First-principles data

compound  case  method  remark  result
(101) surface of α-cristobalite SiO₂ with 4.9 Q³ silanols/nm²  band of the bend of OH bonded to B and Hf (mixed with the bend of OH bonded to Hf and Si; the lower in wavenumber of 2 such; one mode per cell) at the reacting site after the step B-O-H* + HfCl4 → B-O-HfCl3* + HCl (earlier: BCl3 binds at O-H and loses Cl as HCl, then H2O replaces the grafted group's Cl with OH, releasing HCl (twice)), 1.6 nm² cell  DFT-PBEsol  such values missed their lab check in r2SCAN+rVV10; the product may have lower forms  harmonic vibrational frequency 520 1/cm
NH₂/H-terminated Si(100)-(2×1) (one of each per dimer, all NH₂ on the same side of the dimer row)  band of the Si-N stretch of NH2 bonded to Si (3 modes per cell) at the reacting site before the step N-H* + SiMe3(NMe2) → N-SiMe3* + HNMe2, 1.2 nm² cell  DFT-PBEsol  -  intensity-weighted ⟨ν̃_harm⟩ 797 1/cm
hydroxyl-terminated monoclinic HfO₂(-111) with 2.3 terminal and 2.3 bridged OH per nm²  band of the antisymmetric Hf-O stretch of O bonded to two Hf (one mode per cell) at the reacting site before the step (O)2HfCl2* + H2O → (O)2HfCl(OH)* + HCl (earlier: HfCl4 binds at O-H and loses Cl as HCl, then the grafted group loses Cl as HCl to another O-H), 1.3 nm² cell  DFT-PBEsol  such values missed their lab check in r2SCAN+rVV10  harmonic vibrational frequency 756 1/cm
(10-10) face of beta-Si₃N₄ carrying 4.5 NH₂ sites and 4.5 NH sites per nm²  band of the antisymmetric C-H stretch of CH3 bonded to N (the 3rd highest in wavenumber of 3 such; one mode per cell) at the reacting site after the step N-H* + Hf(NMe2)4 → N-Hf(NMe2)3* + HNMe2, 1.3 nm² cell  r2SCAN+rVV10  such values missed their lab check in r2SCAN+rVV10; the product may have lower forms  harmonic vibrational frequency 2885 1/cm; anharmonic wavenumber ν̃_anh (Morse approximation) 2756 1/cm; harmonic freq. (deuterated, H → D) 2133 1/cm
amorphous InGaZnO₄ surface with 6.9 OH groups per nm²  band of the O-H stretch of OH bonded to Ga (one mode per cell) at the reacting site after the step O-MoO2Cl* + H2O → O-MoO2(OH)* + HCl (earlier: MoO2Cl2 binds at O-H and loses Cl as HCl), 1.2 nm² cell  rev-vdW-DF2  such values missed their lab check in r2SCAN+rVV10; one small patch, and a learned potential made the glass; the product may have lower forms  harmonic vibrational frequency 3677 1/cm